{"compound": "SnNiCuAg", "space_group": "Ama2, #40", "system": "(010) slab, 8.9 Å film", "method": "DFT-PBEsol", "surface energy [J/m^2]": 0.99}
{"compound": "AuFe2Zr3", "space_group": "P4/mmm, #123", "method": "DFT-r2SCAN", "density of states within about 0.2 eV of the Fermi energy [states/eV per atom]": 0.623}
{"compound": "Al4IrBa", "space_group": "Pmma, #51", "method": "HISS", "density of states within about 0.4 eV of the Fermi energy [states/eV per atom]": 0.264}
{"compound": "CaPd4Ge2", "space_group": "P42/mnm", "method": "DFT-PBEsol", "K0 [GPa]": 137}